Calculated properties

Calculations on the transition state of the gas-phase ligand exchange Ru(MeCp)2 + AlH3 → RuH(MeCp) + AlH2(MeCp) (singlet path, step 1 of 2) with ωB97X-D3(BJ) yield a Ru-C bond length (bond that breaks during the reaction) of 2.16 angstrom, a MBO(Ru–C) for the bond broken during the reaction of 1.59, an Al-H bond length (bond that breaks during the reaction) of 1.61 angstrom, a MBO(Al–H) for the bond broken during the reaction of 0.75, a Ru-H internuclear distance for the bond formed in going from reactants to products of 2.20 angstrom and a Ru–H Mayer BO (bond made in the reaction) of 0.19.
Calculations on an intermediate of the gas-phase ligand exchange Ru(EtCp)2 + Al(CH3)3 → Ru(EtCp)(CH3) + Al(EtCp)(CH3)2 (spin singlet, original and newly formed bonds coexisting) with ωB97X-D3(BJ) yield a Ru-C bond length (bond that breaks during the reaction) of 2.27 angstrom, a MBO(Ru–C) for the bond broken during the reaction of 0.97, an Al-C bond length (bond that breaks during the reaction) of 2.09 angstrom, a MBO(Al–C) for the bond broken during the reaction of 0.63, a Ru-C internuclear distance for the bond formed in going from reactants to products of 2.25 angstrom and a Ru–C Mayer BO (bond made in the reaction) of 0.51.